Formula & Space group & Functional & net magnetic moment μ [μ_B/atom] \\
\hline
LaFe2Pb & P63/mmc & MGGAC & 1.08 \\